First-principles data

When Co₆CuPd (#25) is calculated with PET-OMat-S (machine-learned potential), the mixing enthalpy with respect to P6̄m2 Co₃Cu and P6̄m2 Co₃Pd is -12.76 meV atom⁻¹.